First-principles data

B on Si's site with added H near the interface of SiO2 on Si0.75Ge0.25(001) strained to Si, 3.5 Å into the Si0.75Ge0.25 from interface 1
functional: HSE06 hybrid DFT
remark: one site in one model; not checked against measurements
final-minus-initial energy of the passivation reaction, exchanging atoms with molecular H$_2$, at E$_F$ = E$_v$ + E$_g$/2 of Si$_{0.75}$Ge$_{0.25}$: 0.62 eV